Simulation summary

V5Ir [Cmmm], +1.5% biaxial strain in the (100) plane | PET-OMAD-S (machine-learned potential) | E_strained − E_unstrained 5.165 meV atom⁻¹ | average in-plane stress (tensile positive) 4.030 GPa
Fe2PtPd3Ir2 [Pmmm] | DFT (PBEsol) | density of states within about 0.2 eV of the Fermi energy 1.118 states/eV per atom | spin polarization ratio near the Fermi energy -11.61 % | maximum site-projected spin moment 3.082 μ_B | E_MAE (easy axis > 0) 0.605 meV atom⁻¹ | magnetocrystalline anisotropy energy per unit volume (positive values favor an easy axis) 7.006 MJ/m³ | mL (most magnetic element) 0.078 μ_B
3C-carborundum | GFN1-xTB (tight binding) | average electron effective mass 0.43 m_e; vs observed: electron mass = 0.31 m_e (zincblende)
Ba4BiTe2I [I4/mmm] | M06-SX | computed minimum direct band gap 1.117 eV | harmonic average of the effective mass of holes over crystal directions 0.356 m_e
Na2BrI [Imma] | MS0 | formation energy from the elements -1.6 eV per atom
C2H4N2NiS4 [P21/c] | rVV10 | computed band gap 1.2 eV
Nb6MnAl [Pm-3] | PBEsol+DMFT | largest persistent d-electron local moment in the paramagnet 0.590 μ_B | largest instantaneous d-shell moment m_inst 2.301 μ_B | ratio of the quasiparticle effective mass to the band mass 1.226
ZrCoAs [P4/nmm], constrained to the ZrIrAs lattice | HSE06 hybrid DFT | density of states within about 0.2 eV of the Fermi energy 0.527 states/eV per atom
CsUAuSe3 [Cmcm] | PET-OMat-S (machine-learned potential) | formation energy from the elements -1.0 eV per atom
CrPt5 [P4/mmm], under biaxial strain of -0.5% in the (001) plane | PET-OMat-S (machine-learned potential) | E_strained − E_unstrained 0.604 meV atom⁻¹ | average in-plane stress (tensile positive) -1.314 GPa
RuCuCo [P3m1] | DFT (PBEsol) | net spin moment 0.5 μ_B/atom
MgRuGa [Amm2] | r2SCAN+D3(BJ)-ATM | formation energy from the elements -0.3 eV per atom
Li2Nb2SeS5 [Cm] | SevenNet-0 (machine-learned potential) | frequency of the lowest Γ-point optical mode (negative values denote imaginary frequencies) 64.34 cm-1
Pb3HgTe4 [P4/mmm], at 4 GPa | r2SCAN meta-GGA (remark: doubtful: the average over energy may be far from the value at the Fermi level itself, and can even change the other way) | density of states within about 0.2 eV of the Fermi energy 0.291 states/eV per atom
CaPdGe [P21/c], constrained to the CaPdSi lattice | r2SCAN meta-GGA | ΘD (elastic) 277.1 K
LaTaO4 (lanthanum orthotantalate) [P-4m2] | DFT (PBEsol) | formation energy from the elements -3.0 eV per atom